La3CuNi [Cmcm] was studied in rev-vdW-DF2 (remark: doubtful: it includes the strain energy of another functional's geometry), where its energy of mixing from La3Cu2 and La3Ni2 in the I4/mmm structure equals 5.055 meV/atom.
Within MACE-MPA-0 (machine-learned potential), La6CuNi3 [Amm2] (remark: doubtful: the cell and its end members may not have kept one structure) is found to have an energy of mixing from La3Cu2 and La3Ni2 in the I4/mmm structure of 3.757 meV/atom.